Simulation summary

SiH4 adsorbed on methylated a-SiO2 (SiOCH model) with 2.8 Si-CH3 and 1.4 OH per nm² (1.45 nm² cell, gas at 10 Pa) was studied in transition-state theory on r2SCAN+rVV10 (remark: not checked against measurements; one patch of a glass that a learned potential made; the slab may have a lower form), where its log10 of the equilibrium site occupancy (fraction of sites) by the intact molecule at 250 °C, neglecting reactions equals -7.6. Within B3LYP-D4/C-PCM, the aqueous cleavage of the Si-N bond of Si(NH2)3-N(SiH3)2 (a cluster model of silicon nitride) by NH2O⁻ (3 further explicit waters, etchant at 1 mol/L, associative path) (remark: this method missed its lab check; ωB97M-V's Si-N barriers are far below those from measured etch rates) is found to have a Gibbs free energy rise ΔG (25 °C, between the two barrier-defining points of ωB97M-V) of 90.6 kJ/mol. V_O near the a-HfO2/1L-MoS2 interface (5.2 Å into the amorphous HfO2 from interface 1, at a site bonded to 4 Hf) was studied in r2SCAN+rVV10 (remark: one site in one model; one charge is only metastable; the same calculation in HSE06 missed its lab check), where its (+1/0) charge transition level above the VBM of monolayer MoS2 equals 2.24 eV. Within r2SCAN+rVV10, the reaction Ru(EtCp)(C7H8)* + H2 → RuH(C7H8)* + EtCpH on Cu2O(100) with 5.6 bridging OH per nm² (a model of copper's native oxide), carrying the product of Ru(EtCp)2 → C14H17Ru* + H* (by C-H scission, and then H2O leaves to the gas, taking the surface's OH with it) (1.43 nm² cell) (remark: the precursor's own reaction is doubtful; the reference surface relaxed to a lower form; the surface rearranged as it relaxed) is found to have a r(Ru–H) for the bond formed, product structure of 1.79 Å. The reaction Al(CH3)3(g) + H* → Al(CH3)2* + CH4(g) (exchange with a surface group; the two bonds swap partners) at a surface C atom at a step's edge on H-covered 4H-SiC(0001) with bilayer steps (2.62 nm² cell) was studied in r2SCAN+rVV10, where its ZPE correction to the activation barrier, relative to the adsorbed state equals -0.08 eV, its ΔE_ZPE of the TS with respect to the separated reactants equals -0.04 eV, its zero-point vibrational contribution to ΔE_ads in the pre-reaction state equals 0.05 eV and its zero-point energy correction to the reaction energy from the separated reactants to the separated products equals 0.03 eV. The reaction Hf(NMe2)4 → Hf(NMe2)3* + NMe2* (Hf(NMe2)4 = tetrakis(dimethylamido)hafnium) at a full inhibitor layer of methanesulfonic acid (bound by MeSO3H → CH3SO3* + ½ H2; 5.7 per nm²) on bare Ru(0001) surface (1.57 nm² cell) was studied in r2SCAN+rVV10 (remark: not checked against measurements; a structure isn't fully relaxed; an inhibitor lifts off the surface, over an unknown barrier; from a constrained structure, not a true saddle; includes a rearrangement of the surface; the inhibitors move aside, over an unknown barrier), where its apparent barrier (transition state vs. separated reactants) equals 3.18 eV, its barrier height measured from the adsorbed state equals 3.89 eV and its shift of the transition-state energy by the inhibitor, inhibited less uninhibited surface, each at its best site equals 6.38 eV. An In atom (neighbours O at 2.05, 2.09, 2.13 and 2.14 Å; nearest metal Ga at 3.24 Å; 2.21 Å from the defect) at an O vacancy (charge +1; the missing O was bonded to 1 In and 2 Ga; nearest metals Ga at 1.9 Å, In at 2.2 Å, Ga at 2.6 Å, Zn at 3.2 Å and Zn at 3.3 Å) in a-InGaZnO4 at a low density of 4.75 g/cm³ was studied in HSE06 on r2SCAN geometries (remark: not checked against measurements; a learned potential made the glass; this method's Ga and In couplings were 30 to 70% too small in two measured radicals; the isotropic part lacks core polarization; this form is never the stable one in HSE06), where its A_iso(¹¹⁵In) equals 1021 MHz, its ¹¹⁵In hyperfine coupling tensor principal component (smallest in magnitude) equals 983 MHz, its ¹¹⁵In hyperfine interaction along the principal axis of second-strongest coupling equals 985 MHz and its largest-magnitude eigenvalue of the In-115 hyperfine matrix equals 1096 MHz. Within r²SCAN, cleavage along the (100) plane of LiF (lithium fluoride) (Fm-3m, no. 225) (cut between atomic planes 1.99 Å apart, with Li and F outermost on both sides) is found to have a surface broken bond density Db of 25.1 per nm² and an elastic stiffness C′_33 (x′_3 along the plane normal) of 146 GPa. Within PBEsol, the bcc Mo Σ13 (431)[-111] symmetric tilt grain boundary containing Re (one solute atom per 1.01 nm²) (remark: the same calculation in r2SCAN missed its lab check) is found to have a ΔE_seg for the most stable segregation site, bulk Mo substitutional reference (negative = attractive) of -0.34 eV. Within PBEsol, Al3Sc(111)/α-quartz SiO2(0001) CSL heterointerface (O-terminated SiO2) with interstitial C (one solute atom per 0.87 nm², matched at 3:4 surface cells, rotated by 30°, SiO2 strained by 1.7% and 1.7%) (remark: the same calculation in r2SCAN missed its lab check; an idealized interface, with no sites tried inside the SiO2; the partner has distorted; a lower structure may exist; the fracture surfaces are metastable; the conductor would break within itself first; the bare oxygen-rich face may have a lower form) is found to have a free-surface minus interface segregation energy per solute atom (Rice-Wang, negative = embrittling), with the solute on the Al3Sc fracture surface of 0.04 eV. CH3C(O)N* → CH3CO* + N* on Co(0001) was studied in optB88-vdW//rev-vdW-DF2 (remark: the same calculation in rev-vdW-DF2 missed its lab check), where its energy barrier for the surface reaction from the adsorbed initial state equals 0.81 eV. a free-standing ZrO2 slab (parent phase: monoclinic P21/c, orientation: (011), cation layers: 8) (with 5 H2O taken up on each face per 38 Å² cell) was studied in LDA on r2SCAN+rVV10 geometries (remark: the same calculation in r2SCAN+rVV10 missed its lab check), where its surface energy σ (mean of both faces, relative to the crystal and free H2O at 0 K) equals -1.5 J/m^2 and its [E(slab + n H2O) − E(bare slab) − n E(H2O)]/n equals -1.496 eV. Within HSE06, a substitutional As impurity at the Si site (As_Si) in B20 RuSi (remark: an unsure finite-size correction; spin-orbit coupling matters here, and is left out; a less sure level; this method missed its lab check) is found to have a trap level Et − Ev (+/0) of 0.50 eV and a trap depth Ec − Et (+/0) of 0.25 eV. The band of the O-H stretch of OH bonded to Ge (4 modes per cell) on fully passivated Ge(100)-2×1 with one OH on each dimer atom along one side of the row and one H on each along the other (1.3 nm² cell) was studied in r2SCAN+rVV10, where its min. harmonic freq. in the band equals 3754 cm⁻¹ and its highest harmonic frequency in the band equals 3763 cm⁻¹. one Cl2 molecule on free-standing monolayer h-BN with a six-atom hole (one ring) whose 6 rim atoms each carry one H (dissociated) was studied in r2SCAN+rVV10 (remark: bonds of the sheet break open; the molecule pulls one of the sheet's atoms from its place; HCl comes free of the sheet; one such state, which may not be the lowest), where its calculated Γ–Γ electronic gap with 72 membrane atoms per supercell equals 4.92 eV. A complex of an Au substitutional and the F interstitial (Au_Si–F_i) in Si (charge 0, spin 1, about Cs symmetry, nucleus: Si with 4 Si at 2.36 Å, 3.72 Å from the atom with the most spin, mean of 2 alike) was studied in DD-PBE0 on HSE06 geometries (remark: the ground state is unsure; the isotropic part lacks core polarization), where its ²⁹Si isotropic hf coupling (Axx + Ayy + Azz)/3 equals -7.37 MHz and its ²⁹Si dipolar hyperfine coupling T (A∥ = a_iso + 2T) equals -1.32 MHz. gaseous NiF(acac) (name: (acetylacetonato)fluoronickel) was studied in ωB97M-V//ωB97X-D3(BJ), where its GS spin multiplicity equals 3. Within HSE06 on r2SCAN geometries, an O atom (bonded to 2 In and 2 Zn; 3.17 Å from the defect) at an O vacancy holding two H (charge 0; as two H on metals; the missing O was bonded to 1 In, 1 Ga and 2 Zn; nearest metals In at 1.9 Å, Zn at 2.4 Å, Zn at 2.4 Å, Ga at 2.7 Å and Zn at 3.4 Å) in amorphous In-Ga-Zn-O (In:Ga:Zn = 1:1:2) (remark: such values missed their lab check; a learned potential made the glass; includes a lasting rearrangement of the glass) is found to have a ¹⁷O NMR quadrupolar coupling parameter C_Q of -3.10 MHz. the aqueous conversion of [Zn(C2H3N3)(H2O)5]²⁺ (octahedral, singlet, ligand bound by 1 ring N, protonated at ring N) to [Zn(C2H3N3)(H2O)4]²⁺ (trigonal bipyramidal, singlet, ligand bound by 1 ring N, protonated at ring N) (balanced by liquid water; ligand, in any protonation state: 1,2,3-triazole) was studied in PBE0-D3(BJ)/SMD//B3LYP-D4 with no outer waters (remark: not checked against measurements), where its change in standard Gibbs free energy at 25 °C equals 6.3 kJ/mol. a lone Cu ad-atom directly on GaAs(110), with no layer in between was studied in transition-state theory on r2SCAN+rVV10 (remark: this method missed its lab check on barriers; the adatom is metastable, as it's lower once it enters or rearranges the surface; only a scale, as the barrier is under 3 kT), where its rate constant k_hop(250 °C) per path, easiest direction equals 1.5e+11 s⁻¹ and its rate constant k_hop(400 °C) per path, easiest direction equals 2.8e+11 s⁻¹. Within TASK, interstitial H atom in the vicinity of the a-ZrO2/a-Al2O3 interface (0.6 Å into the amorphous Al2O3 from interface 1, bonded to 1 O at charge +1, bonded to 1 Al + 1 Zr at charge -1) (remark: one site in one model; a metastable level in HSE06; the H stays a proton, with its electrons on the stack's own atoms; the same calculation in HSE06 missed its lab check) is found to have a (+1/0) charge transition level above the VBM of amorphous ZrO2 of 4.23 eV and a (0/-1) charge transition level above the VBM of amorphous ZrO2 of 2.30 eV. Within HSE06 on r2SCAN+rVV10 geometries, anatase-phase TiO2 with 4 In substituted for Ti and 2 O atoms removed in a cell of 8 formula units (lowest arrangement found, stress-free) (remark: the same calculation in r2SCAN+rVV10 missed its lab check; the rutile cell is probably only metastable; the anatase cell is partly reconstructed; these methods wrongly put other TiO2 phases below rutile) is found to have an E_rel (rutile reference) of -328.5 meV per formula unit. the reaction H2* → 2 H* on Al-terminated θ-CuAl2(001) precovered with 8.2 CH3 per nm² (1.46 nm² cell) was studied in harmonic transition-state theory on optB88-vdW//rev-vdW-DF2 (remark: the same calculation in rev-vdW-DF2 missed its lab check on clean surfaces' barriers; the surface itself rearranges), where its log₁₀ of the forward rate constant kf (s⁻¹) at 200 °C equals 0.3, its log₁₀ of the forward rate constant kf (s⁻¹) at 300 °C equals 2.0, its log₁₀ of the forward rate constant kf (s⁻¹) at 400 °C equals 3.1, its log10 of the reverse reaction rate per site in s⁻¹ at unit coverages and 300 °C equals 1.7 and its log10 of the reactive sticking probability at 300 °C, assuming no blocking by the layer equals -9.6. Within HSE06, polar orthorhombic Hf0.5Zr0.5O2 (space group 29) with cation-site La at 18.8% and compensating O vacancies on 4.69% of the O sublattice (stress-free, one quasi-random Hf13Zr13La6O61 cell, single domain, axis 1 the long one and 3 along the polarization as counted from fluorite) (remark: not checked against measurements; the polar phase is strongly distorted; functionals disagree widely) is found to have a 33 component of the piezoelectric strain tensor d of -0.5 pm/V and a thin-film piezoelectric coefficient d33,f along c, substrate-clamped of -1.61 pm/V.